Simulation summary

When Ir2Ni (C2/m) is calculated with GGA-PBEsol, the calculated band gap is 0.00 eV.
When D0a MoNi3 is calculated with r²SCAN, the density of states within about 0.2 eV of the Fermi level is 0.734 states/eV per atom, the shear modulus (Hill average) is 98.46 GPa, the Young's modulus (Hill average) is 261.7 GPa, the Poisson's ratio (Hill average) is 0.329, the longitudinal speed of sound in a polycrystal is 6.285 km/s and the transverse speed of sound in a polycrystal is 3.172 km/s.
When ZrSn2S2Te2Se2 (C2/m) is calculated with rev-vdW-DF2, the volume is 27.7 Å³/atom.
We ran GGA-PBEsol on Co2C (Pnnm) (+1.6% uniaxial strain along [001], other dimensions held) and found that its calculated band gap is 0.00 eV.